AgScSn (P-62m) / r²SCAN / shear elastic modulus 42 GPa / Young's modulus 108 GPa
Co2Th2Tl (Cmmm) / r²SCAN / shear elastic modulus 31 GPa / Young's modulus 84 GPa
BiSc2Se (R-3m) / r²SCAN / shear elastic modulus 45 GPa / Young's modulus 111 GPa
Cu5(NH3)4(CN)6 (P21/c) / r2SCAN+rVV10 / shear elastic modulus 8 GPa / Young's modulus 21 GPa
BiInTe (Pnma) / r2SCAN+rVV10 / shear elastic modulus 11 GPa / Young's modulus 27 GPa
W8Cr (R-3) / r²SCAN / shear elastic modulus 153 GPa / Young's modulus 395 GPa
Hf2CoAl3 (P63/mmc) / r²SCAN / shear elastic modulus 105 GPa / Young's modulus 252 GPa
As3Ga4P (P-43m) / r2SCAN+rVV10 / shear elastic modulus 50 GPa / Young's modulus 124 GPa
As2NiU (P4/nmm) / GGA-PBEsol / shear elastic modulus 62 GPa / Young's modulus 161 GPa
AgSn3Te4 (P2/c) / r2SCAN+rVV10 / shear elastic modulus 20 GPa / Young's modulus 54 GPa
Mg2O3V (Immm) / r2SCAN+U / shear elastic modulus 126 GPa / Young's modulus 305 GPa
FeRh7 (P4332) / r²SCAN / shear elastic modulus 137 GPa / Young's modulus 350 GPa
Ni3Sn-type AlLa3 (P63/mmc) / r²SCAN / shear elastic modulus 21 GPa / Young's modulus 52 GPa
CrNb8Rh23 (P4/mmm) / r²SCAN / shear elastic modulus 151 GPa / Young's modulus 380 GPa
AlInSrTe4 (P4/nbm) / r²SCAN / shear elastic modulus 14 GPa / Young's modulus 36 GPa
Ag4Ge2HgS7 (Cc) / r2SCAN+rVV10 / shear elastic modulus 13 GPa / Young's modulus 37 GPa